DFT results

At the r²SCAN level, Hf-site Ta (next to 2 C and 4 N) in Hf₄CN₃ in Cmmm, no. 65 (1 of 16 replaced) shows a DOS within ~0.4 eV of EF of 0.246 states/eV per atom.

According to PBEsol, CdMg₃SeTeS₂ in Pmm2, no. 25 has a G_Hill of 15.15 GPa, an isotropic Young's modulus in the Voigt–Reuss–Hill (VRH) scheme of 41.27 GPa, a highest Γ-point phonon frequency of the simulation cell of 322.9 1/cm, an alloy formation enthalpy from the Pmm2 parent compounds CdMg₃SeTe₃ and CdMg₃SeS₃ of 34.06 meV per atom, a νH of 0.362 and a vL (polycrystal) of 4.417 km/s.

When MnFe2O4 (Fd-3m) is measured, the ordered moment is 4.6 μB (spinel, powder, for Mn, 4.2 K, mean over tetrahedral A site, about 81% Mn, rest Fe, neutron diffraction). At the PW91 level, MnFe2O4 in Fd-3m shows a DOS within ~0.4 eV of EF of 0.702 states/eV per atom, a spin polarisation near the Fermi level of -68.25 % and a max. atomic spin moment ms of 3.816 μB.

At the r²SCAN level, the (110) surface of LaPtGe in I41md (6.1 Å film) shows a DOS within ~0.2 eV of EF of 0.637 states/eV per atom.

At the AM05+U level, Al₄ZrTiO₁₀ in Amm2, no. 38 (remark: doubtful: it includes the strain energy of another functional's geometry) shows an alloy formation enthalpy from the Cmcm parent compounds Al₂TiO₅ and Al₂ZrO₅ of 2.650 meV per atom.

According to r²SCAN, N-site C (next to 1 In and 5 Sc) in Sc₃InAlN₅ in Cm, no. 8 (1 of 15 replaced) has a length of lattice vector a of 10.50 Å, a b-axis lattice constant of 3.163 Å, a length of lattice vector c of 7.718 Å, a mean dopant–neighbour distance over the 6 closest atoms of 2.264 Å and a relative change in volume per atom of 0.873 %.

At the HSE06 level, hexagonal BaVSe₃ shows a computed energy gap of 0.00 eV.

At the LDA level, the (11-20) surface of BeSnAs2 in R3m (8.0 Å film) (remark: doubtful: it includes the strain energy of another functional's geometry) shows an E_surf of 0.79 J m⁻².

Measurements on CoSi2 (Fm-3m) find a work function of 4.4 eV (approximate mid-value of reported values). At the r²SCAN level, the (1 1 1) facet of fluorite-type CoSi₂ (9.2 Å thick film) shows an E_vac − EF of 5.32 eV.

According to LDA, Al-site Cd (next to 1 Al and 3 S) in a sheet of ordered AlSe₀.₅S₀.₅ (doped with 4.17% cadmium) has a total magnetic moment per cell of 1 μB and a max. atomic spin moment ms of 0.233 μB.

At the PBE+D3(BJ) level, Bi3SbS3Te3 in Pm shows a mean spacing of neighbouring layers of 9.697 Å.

At the PBE level, Mn₂PtNi₉ in P4/mmm, no. 123 shows a ΔEf of -0.09 eV atom⁻¹.